Calculated properties

1. ordered W0.875Mo0.125 (No. 12): r2SCAN a-axis lattice constant 5.482 Å, length of lattice vector b 8.956 Å, cell parameter along the c axis 5.486 Å
2. cubic barium stannate, Fe_Sn defect, 25% Fe doping: PBEsol a-axis lattice constant 4.089 Å, ⟨d⟩ from the doped site to its 6 NNs 1.982 Å, relative variation of the volume per atom -3.330 %
3. Sr2TiSnO6 (I4/m): PBE a-axis lattice constant 5.645 Å, cell parameter along the c axis 8.110 Å, volumetric mass density 5.625 g/cm³, average nearest-neighbor distance ⟨d_NN⟩ 2.112 Å, minimum atomic pair distance r_min 1.973 Å
4. ordered Hg0.5Zn0.5O (No. 156), N_O defect (4-fold site), 1 of 18 replaced: PBEsol a-axis lattice constant 3.320 Å, cell parameter along the c axis 5.919 Å, ⟨d⟩ from the doped site to its 4 NNs 1.999 Å, relative variation of the volume per atom -0.299 %
5. Sn3N2P2 (No. 11), Se_P defect (5-fold site), 1 of 8 replaced: PBEsol a-axis lattice constant 8.244 Å, length of lattice vector b 3.953 Å, cell parameter along the c axis 9.374 Å, ⟨d⟩ from the doped site to its 5 NNs 2.812 Å, relative variation of the volume per atom 1.963 %
6. ordered SrS0.25Se0.75 (No. 166): PBEsol a-axis lattice constant 4.346 Å, cell parameter along the c axis 42.60 Å, volumetric mass density 4.429 g/cm³, average nearest-neighbor distance ⟨d_NN⟩ 3.065 Å, minimum atomic pair distance r_min 3.023 Å
7. VWO4 (No. 65): PBE a-axis lattice constant 6.640 Å, length of lattice vector b 6.848 Å, cell parameter along the c axis 2.857 Å, volumetric mass density 7.638 g/cm³, average nearest-neighbor distance ⟨d_NN⟩ 1.965 Å, minimum atomic pair distance r_min 1.943 Å
8. zinc-blende Sn0.5Ge0.5: PBEsol a-axis lattice constant 6.116 Å